Simulation summary

Ti5Nb4Ir [P4/mmm]; WC; density of states within about 0.2 eV of the Fermi energy 1.490 states/eV per atom
In₅N₂As₂Sb [R3m, No. 160], -2% [0001] uniaxial strain; GGA-PBEsol; strain energy E_s 3.148 meV atom⁻¹; axial stress under uniaxial loading (tensile positive) -2.119 GPa
Al₃AuIn₃Ge₂ [P-62m, No. 189]; GGA-PBEsol; volume per atom 19.7 A^3/atom
BiSn₃Cu₄Ba₂ [P-4m2, No. 115], ε_biax = +1% in the (100) plane; HSE; calculated energy gap 0.00 eV